Computed values

HSE06 predicts that ordered Hf<sub>0.5</sub>Zr<sub>0.5</sub>CuGa (space group P-6m2) (+1% uniaxial strain along [0001]) has a calculated bandgap energy of 0.00 eV.
r²SCAN+rVV10 predicts that GaMn<sub>6</sub>Ge (space group P-6m2) has a calculated bandgap energy of 0.00 eV.
GAM gives Pb<sub>2</sub>CSn (space group Ama2) (+1.5% biaxial strain in the (001) plane, other dimensions held) a calculated bandgap energy of 0.00 eV.
r2SCAN gives Pt<sub>3</sub>Co<sub>7</sub>Fe<sub>2</sub> (space group Cm) (-2% biaxial strain in the (001) plane) a calculated bandgap energy of 0.00 eV.
LDA gives Ti8Ru3Cu5 (space group P4mm) a calculated bandgap energy of 0.00 eV.
HSE06 gives MnRh<sub>5</sub> (space group P-3m1) a calculated bandgap energy of 0.00 eV.
HISS gives MoV<sub>3</sub>C<sub>4</sub> (space group P4/mmm) a calculated bandgap energy of 0.00 eV.
PBEsol+DMFT predicts that iron antimonate (space group I4<sub>1</sub>md) (+1.2% biaxial strain in the (001) plane) has a calculated bandgap energy of 1.82 eV.
HSEsol predicts that ScAg5 (space group C2/m) has a calculated bandgap energy of 0.00 eV.
HSE06 predicts that Ti3W5 (space group Im-3m) has a calculated bandgap energy of 0.00 eV.
B3PW91 predicts that Ba2CuAgSb2 (space group P-6m2) (-2% uniaxial strain along [11-20]) has a calculated bandgap energy of 0.67 eV.
HSE06 predicts that Pd<sub>3</sub>Y<sub>2</sub>Zn (space group P4/mmm) has a calculated bandgap energy of 0.00 eV.